| Formula | Symmetry | Functional | Result | experiment |
|---|---|---|---|---|
| ZrV2Sn | Fm-3m, cubic | r²SCAN | volumetric mass density 7.15 g/cc; formation energy with respect to competing phases -49 meV per atom; cohesive energy (E_coh) 4.94 eV per atom | - |
| Rb2Li2PtSe3 | Immm, orthorhombic | vdW-DF-cx | volumetric mass density 4.88 g/cc; formation energy with respect to competing phases 123 meV per atom | - |
| LiBaF3 | Pm-3m, cubic | r²SCAN | volumetric mass density 5.29 g/cc; cohesive energy (E_coh) 5.05 eV per atom | density = 5.2 g/cm³ |
| KPdF4 | C2/c | r2SCAN+rVV10 | volumetric mass density 4.29 g/cc; formation energy with respect to competing phases 42 meV per atom; cohesive energy (E_coh) 3.58 eV per atom | - |
| TlAg3O3 | C2/m, monoclinic | r²SCAN | volumetric mass density 8.40 g/cc; formation energy with respect to competing phases 188 meV per atom; cohesive energy (E_coh) 2.94 eV per atom; DOS at the Fermi level 0.16 per eV per atom | - |
| ScSiTe3 | R-3, rhombohedral | r2SCAN+rVV10 | volumetric mass density 4.94 g/cc; formation energy with respect to competing phases -47 meV per atom; cohesive energy (E_coh) 4.09 eV per atom | - |
| NiF3 | P312, trigonal | r²SCAN | volumetric mass density 3.76 g/cc; formation energy with respect to competing phases 64 meV per atom; cohesive energy (E_coh) 3.71 eV per atom | - |
| Hg2SiTe4 | I-4 | r²SCAN | volumetric mass density 6.75 g/cc; formation energy with respect to competing phases -8 meV per atom; cohesive energy (E_coh) 2.26 eV per atom | - |
| NO3Br | Cmc21 | vdW-DF2 | volumetric mass density 2.65 g/cc | - |
| CaMo3N6 | P63/mcm | r2SCAN+rVV10 | volumetric mass density 5.25 g/cc; formation energy with respect to competing phases 345 meV per atom; cohesive energy (E_coh) 5.31 eV per atom; DOS at the Fermi level 0.73 per eV per atom | - |
| C14 CeOs2 | - | r²SCAN | volumetric mass density 15.81 g/cc; formation energy with respect to competing phases -109 meV per atom; cohesive energy (E_coh) 6.98 eV per atom; DOS at the Fermi level 1.04 per eV per atom | - |
| TaCoGa8 | Pm-3m, cubic | r²SCAN | volumetric mass density 7.12 g/cc; cohesive energy (E_coh) 3.66 eV per atom; DOS at the Fermi level 0.214 per eV per atom | - |
| Hf2VAl3 | P63/mmc, hexagonal | r²SCAN | volumetric mass density 7.78 g/cc; cohesive energy (E_coh) 5.15 eV per atom; DOS at the Fermi level 0.25 per eV per atom | - |
| LiTlF4 | I41/a, tetragonal | r²SCAN | volumetric mass density 6.75 g/cc; formation energy with respect to competing phases -34 meV per atom; cohesive energy (E_coh) 3.60 eV per atom | - |
| Be12C3N4 | R3 | r²SCAN | volumetric mass density 2.57 g/cc; formation energy with respect to competing phases 95 meV per atom; cohesive energy (E_coh) 5.29 eV per atom | - |
| CaWO4 | P2/c, monoclinic | r²SCAN | volumetric mass density 6.27 g/cc; formation energy with respect to competing phases 32 meV per atom; cohesive energy (E_coh) 6.41 eV per atom | CaWO4 (I41/a): density = 6.06 g/cm³ (phosphor) |
| ThMnSb2 | P4/nmm | r²SCAN | volumetric mass density 8.72 g/cc; cohesive energy (E_coh) 4.23 eV per atom; DOS at the Fermi level 0.833 per eV per atom | - |
| ScFe | Pm-3m, cubic | PBE | volumetric mass density 5.39 g/cc; formation energy with respect to competing phases 191 meV per atom; cohesive energy (E_coh) 4.53 eV per atom; DOS at the Fermi level 1.75 per eV per atom | - |
| Pb7Cu2O8Br2 | Cm, monoclinic | r2SCAN+rVV10 | volumetric mass density 8.05 g/cc; formation energy with respect to competing phases 71 meV per atom; cohesive energy (E_coh) 4.03 eV per atom | - |
| Cr2MnCoP2 | P21/m, monoclinic | r²SCAN | volumetric mass density 6.60 g/cc; formation energy with respect to competing phases -30 meV per atom; cohesive energy (E_coh) 4.17 eV per atom; DOS at the Fermi level 0.12 per eV per atom | - |
| Sr2Ca4N3 | C2/m, monoclinic | r2SCAN+rVV10 | volumetric mass density 2.70 g/cc; formation energy with respect to competing phases 21 meV per atom; cohesive energy (E_coh) 3.86 eV per atom; DOS at the Fermi level 0.26 per eV per atom | - |
| ZrCuGe2 | P4/nmm, tetragonal | r²SCAN | volumetric mass density 7.55 g/cc; formation energy with respect to competing phases -15 meV per atom; cohesive energy (E_coh) 4.84 eV per atom; DOS at the Fermi level 0.40 per eV per atom | - |
| BaGeB2O6 | P1, triclinic | r²SCAN | volumetric mass density 4.81 g/cc; formation energy with respect to competing phases 51 meV per atom; cohesive energy (E_coh) 6.08 eV per atom | - |
| FePd5Si | P4/mmm, tetragonal | r²SCAN | volumetric mass density 9.90 g/cc; formation energy with respect to competing phases 10 meV per atom; cohesive energy (E_coh) 4.67 eV per atom; DOS at the Fermi level 0.31 per eV per atom | - |